Within transition-state theory on rev-vdW-DF2 on r²SCAN+rVV10 geometries, one NO molecule in a-C:H network whose H atomic fraction is 36% (represented by C96H54) (remark: not checked against measurements; the glass is a bond-switching model; the search can miss sites where the gas takes an electron or reacts; uncertain by an order of magnitude or more; a real film may be far more permeable; in some cells a lower path may be missing, or the barrier is only a lower bound for its path, or the gas reacts beyond the saddle) is found to have a log10 of the permeability in mol/(m s Pa) (dilute gas, 200 °C, median over 5 cells) of -29.7 and a log10 of the permeability in mol/(m s Pa) (dilute gas, 400 °C, median over 5 cells) of -25.4. The reaction [C8H17S]* + Mo(CO)6 → [C8H17S]Mo(CO)5* + CO at a full inhibitor layer of 1-octanethiol (bound by OctSH + OH* → C8H17S* + H2O; 4.5 per nm²) on amorphous Al2O3 surface with an OH density of 7.2 nm⁻² (at a gas pressure of 10 Pa, in a 1.11 nm² simulation cell) was studied in transition-state theory on r²SCAN+rVV10 (remark: not checked against measurements; a higher saddle may lie on the way; an unconfirmed saddle; one patch of a glass that a learned potential made; the separated products may be too high; the slab has a lower form; with estimated vibrations), where its log10 of the net rate per site in s⁻¹, ignoring competing reactions (150 °C) equals -25.5, its log10 of the net rate per site in s⁻¹, ignoring competing reactions (250 °C) equals -20.7 and its log10 of the net rate per site in s⁻¹, ignoring competing reactions (350 °C) equals -17.4.